Calculated properties

r2SCAN+rVV10 predicts that an inhibitor layer of trimethoxy(propyl)silane (bound by Si(nPr)(OMe)3 + H* → SiC5H13O2* + CH4O) on a-HfO₂ (6.7 OH/nm²) (supercell area of 1.19 nm²) (remark: this method missed its lab check on layers' densities and losses; one patch of a glass that a learned potential made) has a full-layer coverage, until sites run out or further molecules gain over 0.6 eV less than the first of 2.5 molecules per nm². ωB97M-V//r2SCAN+rVV10 predicts that an inhibitor layer of 1,3-diisopropylimidazol-2-ylidene (bound by IiPr + H* → C9H17N2*) on a-SiO₂ (4.1 OH/nm²) (supercell area of 1.45 nm²) (remark: r2SCAN+rVV10 missed its lab check on layers' densities and losses; one more molecule would fit; one patch of a glass that a learned potential made; the slab has a lower form) has a full-layer coverage, until sites run out or further molecules gain over 0.6 eV less than the first of 0.7 molecules per nm². optB88-vdW//r2SCAN+rVV10 gives an inhibitor layer of chlorotrimethylsilane (bound by SiMe3Cl + H* → SiC3H9* + HCl) on non-crystalline Si₃N₄ with 4.3 surface NH₂ and 4.3 surface NH per square nanometer (supercell area of 1.16 nm²) (remark: r2SCAN+rVV10 missed its lab check on layers' densities and losses; one patch of a glass that a learned potential made; the full layer is unfavourable at 200 °C and 100 Pa; the slab has a lower form; this layer may not form) a full-layer coverage, until sites run out or further molecules gain over 0.5 eV less than the first of 2.6 molecules per nm².